First-principles data

According to r²SCAN+D4, a neutral Al-on-Ca antisite defect (Al_Ca) (18-fold site) in Ca2Al3Si4 (calcium aluminum silicide) [#4] (supercell size: 36 atoms) has a N(E) within ~0.4 eV of EF of 0.322 states/eV per atom.